Calculations on the (110) L21 GaMnCo2 surface (6.1 Å thick film) with DFT-PBE yield a surface energy of 2.07 J/m².
With PBE+D3, we obtain for an As_S center (site 3 of 6) in 18R-ZnS (5.56% As substitution) a theoretical widest gap near the Fermi level of 2.047 eV and a theoretical gap between filled and empty levels of 0.000 eV. When undoped ZnS (sphalerite, F-43m) is measured, the band gap is 3.67 eV.
Calculations on NiSi2 [Fm-3m] with AM05 yield a theoretical band gap of 0.00 eV.
Calculations on the (110) ZnBe3O4 surface [Amm2] (3.9 Å thick film) with DFT-PBE yield an electron affinity of 3.13 eV.
With DFT (LDA), we obtain for the (111) Cs2TeI6 surface [Fm-3m] (13.4 Å thick film) an ionization energy of 5.92 eV.
With DFT-HSE06, we obtain for the (11-20) AlInN2 surface [P3m1] (8.3 Å thick film) a theoretical smallest direct gap of 2.013 eV. In the lab, Al0.5In0.5N (alloy, wurtzite, P63mc) shows an optical gap of 2.56 eV (film, sputtered on sapphire, degenerate n-type 10^20-10^21 cm-3, Burstein-Moss shifted).
Calculations on AlGaInLuO6 [Cm] with DFT-r2SCAN yield an electron effective mass of 0.32 electron masses.
Calculations on a neutral N_i center in GeSiN2O [Cc] (30-atom cell, μ_i = μ_i(pure element)) with MACE-MPA-0+D3(BJ) (machine-learned potential) yield a formation energy of 3.82 eV.
Calculations on Sc4CN3 [Pm-3m] with DFT-PBEsol yield a density of states within about 0.4 eV of the Fermi level of 0.247 states/eV per atom, a shear modulus (Hill average) of 139.9 GPa, a Young's modulus (Hill average) of 340.2 GPa, a highest zone-centre vibration of the computed cell of 535.3 cm⁻¹, an energy of mixing from ScN and ScC in the Fm-3m structure of 22.03 meV/atom and a Poisson's ratio (Hill average) of 0.215.
Calculations on Nb2AsP [Imm2] with DFT-PBE (remark: doubtful) yield a density of states within about 0.2 eV of the Fermi level of 0.176 states/eV per atom.
Calculations on rock-salt BaO [Fm-3m] with HSE06@PBE yield a theoretical band gap of 3.45 eV. When it is measured, the band gap is 4.2 eV (single crystal).
With rev-vdW-DF2, we obtain for a sheet of Fe2SSe [P4mm] (2 layers) (remark: doubtful) a density of states within about 0.2 eV of the Fermi level of 0.624 states/eV per atom.